First-principles data

near-interface V_O, SiO2 on Si-strained Si0.75Ge0.25(001), 0.9 Å into the Si0.75Ge0.25 from interface 1, total charge 0, reaction: Si-Si + HCl → Si-Cl + H-Si by r2SCAN (remark: one path at one site in one model; an end point may not be fully relaxed; more than one step, with one saddle converged; only H's modes are counted; not checked against measurements) → vibrational zero-point term in the forward activation barrier for ¹H -0.098 eV, zero-point vibrational energy (ZPVE) correction to the forward barrier height, deuterium case -0.069 eV, zero-point contribution to the barrier of the back reaction with hydrogen -0.104 eV, zero-point correction to the reverse barrier with deuterium -0.073 eV, ΔE_ZPE (reaction, H) 0.006 eV, zero-point energy correction to the reaction energy, with deuterium 0.004 eV
normal Ge-O bond close to the Ge(001)/Al2O3 interface, 0.1 Å into the amorphous Al2O3 from interface 1, the upper (001) face of Ge against Al2O3, total charge 0, reaction: Ge-O + H2 → Ge-H + H-O by r2SCAN (remark: one path at one site in one model; only H's modes are counted; not checked against measurements) → vibrational zero-point term in the forward activation barrier for ¹H 0.006 eV, zero-point vibrational energy (ZPVE) correction to the forward barrier height, deuterium case 0.004 eV, zero-point contribution to the barrier of the back reaction with hydrogen -0.095 eV, zero-point correction to the reverse barrier with deuterium -0.067 eV, ΔE_ZPE (reaction, H) 0.101 eV, zero-point energy correction to the reaction energy, with deuterium 0.071 eV
dangling bond on a germanium atom with two Ge and one O nearest neighbors, in the vicinity of the HfO2/Ge(001) interface, 0.4 Å into the Ge from interface 2, the lower (001) face of Ge against HfO2, total charge 0, reaction: Ge-H → H in one of that atom's back bonds by r2SCAN (remark: one path at one site in one model; only H's modes are counted; not checked against measurements) → vibrational zero-point term in the forward activation barrier for ¹H -0.076 eV, zero-point vibrational energy (ZPVE) correction to the forward barrier height, deuterium case -0.053 eV, zero-point contribution to the barrier of the back reaction with hydrogen -0.035 eV, zero-point correction to the reverse barrier with deuterium -0.025 eV, ΔE_ZPE (reaction, H) -0.040 eV, zero-point energy correction to the reaction energy, with deuterium -0.028 eV
O dangling bond with one Ge backbond close to the interface of GeO2 on Ge(110), 1.8 Å into the amorphous GeO2 from interface 1, total charge 0, reaction: O-H → bare O + H in a nearby bond by r2SCAN (remark: one path at one site in one model; only H's modes are counted; not checked against measurements) → vibrational zero-point term in the forward activation barrier for ¹H -0.164 eV, zero-point vibrational energy (ZPVE) correction to the forward barrier height, deuterium case -0.116 eV, zero-point contribution to the barrier of the back reaction with hydrogen -0.070 eV, zero-point correction to the reverse barrier with deuterium -0.050 eV, ΔE_ZPE (reaction, H) -0.093 eV, zero-point energy correction to the reaction energy, with deuterium -0.066 eV
dangling bond on Si back-bonded to one Ge, one O and one Si near the interface between SiO2 and Si0.5Ge0.5(001) strained to the Si lattice, 0.7 Å into the Si0.5Ge0.5 from interface 2, total charge 0, reaction: Si-H → bare Si + H on a nearby anion by r2SCAN (remark: one path at one site in one model; only H's modes are counted; the same calculation in HSE06 missed its lab check) → vibrational zero-point term in the forward activation barrier for ¹H -0.079 eV, zero-point vibrational energy (ZPVE) correction to the forward barrier height, deuterium case -0.056 eV, zero-point contribution to the barrier of the back reaction with hydrogen -0.166 eV, zero-point correction to the reverse barrier with deuterium -0.117 eV, ΔE_ZPE (reaction, H) 0.086 eV, zero-point energy correction to the reaction energy, with deuterium 0.061 eV
O dangling bond backed by one Hf near the amorphous HfO2/monolayer MoS2 interface, 1.4 Å into the amorphous HfO2 from interface 1, total charge 0, reaction: O-H + H′2 → O-H′ + HH′ by r²SCAN+rVV10 (remark: one path at one site in one model; more than one step, with one saddle converged; only H's modes are counted; not checked against measurements) → vibrational zero-point term in the forward activation barrier for ¹H -0.120 eV, zero-point vibrational energy (ZPVE) correction to the forward barrier height, deuterium case -0.085 eV, zero-point contribution to the barrier of the back reaction with hydrogen -0.119 eV, zero-point correction to the reverse barrier with deuterium -0.084 eV, ΔE_ZPE (reaction, H) -0.001 eV, zero-point energy correction to the reaction energy, with deuterium -0.001 eV
Si3≡Si• dangling bond near the HfO2/Si(001) interface, 0.7 Å into the Si from interface 2, the lower (001) face of Si against HfO2, total charge 0, reaction: Si• + HF → Si-F + H by r2SCAN (remark: one path at one site in one model; the released atom ends up bonded, not free; more than one step, with one saddle converged; the reactants have a lower arrangement; a carrier stays in the bands, so the reacting atoms have another charge; only H's modes are counted; not checked against measurements) → vibrational zero-point term in the forward activation barrier for ¹H -0.137 eV, zero-point vibrational energy (ZPVE) correction to the forward barrier height, deuterium case -0.097 eV, zero-point contribution to the barrier of the back reaction with hydrogen -0.081 eV, zero-point correction to the reverse barrier with deuterium -0.057 eV, ΔE_ZPE (reaction, H) -0.056 eV, zero-point energy correction to the reaction energy, with deuterium -0.039 eV
near-interface Ga dangling bond with three N back-bonds at SiO2 on both polar faces of GaN, 0.7 Å into the GaN from interface 1, the Ga face, (0001), of GaN against SiO2, total charge 0, reaction: among the atoms of Ga-H + HCl, a step that breaks Ga-H and O-H and forms Ga-Cl and H-H by r2SCAN (remark: one path at one site in one model; a more direct path may be much lower; only H's modes are counted; not checked against measurements) → vibrational zero-point term in the forward activation barrier for ¹H -0.097 eV, zero-point vibrational energy (ZPVE) correction to the forward barrier height, deuterium case -0.069 eV, zero-point contribution to the barrier of the back reaction with hydrogen -0.037 eV, zero-point correction to the reverse barrier with deuterium -0.026 eV, ΔE_ZPE (reaction, H) -0.060 eV, zero-point energy correction to the reaction energy, with deuterium -0.042 eV
Ga3≡N• dangling bond near the Al2SiO5/GaN(0001) interface, 1.1 Å into the GaN from interface 2, the N face, (000-1), of GaN against Al2SiO5, total charge 0, reaction: N-H + H′2 → N-H′ + HH′ by r2SCAN (remark: one path at one site in one model; only H's modes are counted; not checked against measurements) → vibrational zero-point term in the forward activation barrier for ¹H -0.110 eV, zero-point vibrational energy (ZPVE) correction to the forward barrier height, deuterium case -0.078 eV, zero-point contribution to the barrier of the back reaction with hydrogen -0.110 eV, zero-point correction to the reverse barrier with deuterium -0.078 eV, ΔE_ZPE (reaction, H) 0.000 eV, zero-point energy correction to the reaction energy, with deuterium 0.000 eV
ordinary Si–O bond in the vicinity of the interface of amorphous HfO2 on amorphous SiO2, 1.3 Å into the amorphous SiO2 from interface 1, total charge 0, reaction: among the atoms of Si-O + NH3, a step that breaks Hf-O, Hf-O, Si-O, Si-N and N-H and forms Si-N and O-H by r2SCAN (remark: one path at one site in one model; a more direct path may be much lower; may include a change elsewhere in the stack; only H's modes are counted; not checked against measurements) → vibrational zero-point term in the forward activation barrier for ¹H -0.142 eV, zero-point vibrational energy (ZPVE) correction to the forward barrier height, deuterium case -0.100 eV, zero-point contribution to the barrier of the back reaction with hydrogen -0.103 eV, zero-point correction to the reverse barrier with deuterium -0.073 eV, ΔE_ZPE (reaction, H) -0.039 eV, zero-point energy correction to the reaction energy, with deuterium -0.027 eV
V_O near the interfaces of a HfO2/SiO2 bilayer on Si(001), 1.6 Å into the amorphous HfO2 from interface 2, the first interface of SiO2 with HfO2, total charge 0, reaction: the O vacancy + H2 → 2 H on its cations by r2SCAN (remark: one path at one site in one model; a lower spin state wasn't relaxed; only H's modes are counted, with one too many at the saddle; not checked against measurements) → vibrational zero-point term in the forward activation barrier for ¹H -0.054 eV, zero-point vibrational energy (ZPVE) correction to the forward barrier height, deuterium case -0.038 eV, zero-point contribution to the barrier of the back reaction with hydrogen -0.034 eV, zero-point correction to the reverse barrier with deuterium -0.024 eV, ΔE_ZPE (reaction, H) -0.020 eV, zero-point energy correction to the reaction energy, with deuterium -0.014 eV